1. the gas-phase dissociative electron attachment e⁻ + IrCl(CO) → Ir(CO) + Cl⁻: r2SCAN-D4//ωB97X-D3(BJ) (remark: not checked against measurements) thermochemical threshold energy at 0 K -0.05 eV
2. dissociative electron capture by gaseous CrO2I2 to give CrOI2⁻ and atomic oxygen: CCSD(T)//ωB97X-D3(BJ) (remark: not checked against measurements; a large triples correction) thermochemical threshold energy at 0 K 1.66 eV
3. the gas-phase dissociative ionization e⁻ + HfEtCl2 → HfCl2⁺ + C2H5 + 2 e⁻: r2SCAN-D4//ωB97X-D3(BJ) (remark: not checked against measurements) thermochemical threshold energy at 0 K 10.28 eV
4. electron-impact ion-pair formation from gas-phase MoCl2I giving MoClI⁺ and Cl⁻: CCSD(T)//ωB97X-D3(BJ) (remark: not checked against measurements) thermochemical threshold energy at 0 K 8.69 eV
5. gas-phase dissociative electron attachment e⁻ + In(allyl)Me2 → In(allyl)Me⁻ + CH3: CCSD(T)//ωB97X-D3(BJ) (remark: not checked against measurements; a structure keeps a stray imaginary mode) thermochemical threshold energy at 0 K 1.01 eV
6. gas-phase formation of a rearranged NiPr2⁺ ion via e⁻ + HfCl3(NiPr2) → HfCl3 + NiPr2⁺ + 2e⁻: B2GP-PLYP-D3(BJ)//ωB97X-D3(BJ) (remark: not checked against measurements) thermochemical threshold energy at 0 K 9.54 eV
7. gas-phase ion-pair formation e⁻ + Nb(NtBu)(NEt2)2 → Nb(NEt2)2⁺ (rearranged) + NtBu⁻ + e⁻: r2SCAN-D4//ωB97X-D3(BJ) (remark: not checked against measurements) thermochemical threshold energy at 0 K 10.32 eV
8. gas-phase dissociative electron attachment e⁻ + GeMe2Cl2 → GeMeCl2 + CH3⁻: B2GP-PLYP-D3(BJ)//ωB97X-D3(BJ) (remark: not checked against measurements) thermochemical threshold energy at 0 K 3.40 eV